{"compound": "monoclinic Bi4OSTe4", "space_group": "#10", "method": "HSE06+D3(BJ)", "calculated Eg [eV]": 0.4}
{"compound": "cubic Al2CuNi", "space_group": "#225", "system": "(110) surface, film thickness 4.1 Å", "method": "HSE06 hybrid DFT", "calculated Eg [eV]": 0.0}
{"compound": "tetragonal Al4Ni5Sc", "space_group": "#123", "system": "(110) surface, film thickness 8.2 Å", "method": "HSE06 hybrid DFT", "calculated Eg [eV]": 0.0}
{"compound": "orthorhombic CoLaPb2Si", "space_group": "#42", "method": "PBEsol+DMFT", "calculated Eg [eV]": 0.0}
{"compound": "hexagonal Ca3In3PdSn2", "space_group": "#189", "system": "(10-10) surface, film thickness 13.1 Å", "method": "HSE03", "calculated Eg [eV]": 0.0}
{"compound": "tetragonal AlBaInTe4", "space_group": "#125", "system": "(100) surface, film thickness 12.8 Å", "method": "HSE06 hybrid DFT", "calculated Eg [eV]": 2.0}
{"compound": "tetragonal FeMnSi2Y", "space_group": "#119", "system": "(100) surface, film thickness 7.7 Å", "method": "HSE06 hybrid DFT", "calculated Eg [eV]": 0.0}
{"compound": "FePd3Cu", "space_group": "Cmcm", "system": "(001) surface, 3.9 Å film", "method": "DFT (PBEsol)", "calculated Eg [eV]": 0.0}
{"compound": "monoclinic ReS4Se2W2", "space_group": "#8", "system": "2D sheet, 2 monolayers", "method": "r2SCAN+D3(BJ)", "calculated Eg [eV]": 0.0}
{"compound": "orthorhombic ordered Ta0.5Nb0.5Mo", "space_group": "#35", "system": "(100) surface, film thickness 9.5 Å", "method": "r2SCAN+SOC", "calculated Eg [eV]": 0.0}
{"compound": "monoclinic ordered RbCl0.8I0.2", "space_group": "#12", "system": "(010) surface, film thickness 9.4 Å", "method": "r2SCAN meta-GGA", "calculated Eg [eV]": 4.4}
{"compound": "tetragonal Ni2Ta3", "space_group": "#139", "system": "(110) surface, film thickness 6.7 Å", "method": "HSEsol", "calculated Eg [eV]": 0.0}